We ran r2SCAN on a random alloy of SrZr0.375Hf0.625O3 in Pnma and found that its alloy mixing energy E_mix is 0.2 meV atom⁻¹, its Ω (regular solution model) is 0.005 eV per shared site, its mass density is 6.80 g/cm3 and its excess volume relative to Vegard's law is 0.0 %. We ran r2SCAN on a random substitutional alloy of NbₓV₁₋ₓAl₃ (x = 0.25) in I4/mmm, No. 139 and found that its alloy mixing energy E_mix is 6.4 meV atom⁻¹, its Ω (regular solution model) is 0.137 eV per shared site, its mass density is 4.00 g/cm3 and its excess volume relative to Vegard's law is 0.2 %. We ran r2SCAN on a random substitutional alloy of Ni₂₁Sn₂P₁.₃₃₃B₄.₆₆₇ in Fm3̄m, No. 225 and found that its alloy mixing energy E_mix is 8.6 meV atom⁻¹, its Ω (regular solution model) is 0.240 eV per shared site, its net spin magnetization is 0.04 μ_B/atom, its mass density is 8.70 g/cm3 and its excess volume relative to Vegard's law is 0.1 %. When a random substitutional alloy of SnₓGe₁₋ₓO₂ (x = 0.238) in P4₂/mnm, No. 136 is calculated with r2SCAN, the alloy mixing energy E_mix is 35.2 meV atom⁻¹, the Ω (regular solution model) is 0.582 eV per shared site, the mass density is 6.43 g/cm3 and the excess volume relative to Vegard's law is 0.3 %.